According to rev-vdW-DF2, HfNa₂Cs₂Te₄ [C222] has an energy of formation of -0.99 eV per atom. At the r2SCAN+rVV10 level, PbFe₂Ba₃O₉ [P3̄m1] (remark: not the ground state) shows an energy of formation of -2.17 eV per atom. According to HSE06, Cd2HgS2Se [P1] has an energy of formation of -0.50 eV per atom. According to r2SCAN+rVV10+SOC, Ag4HfTe3S [Cm] has an energy of formation of -0.39 eV per atom.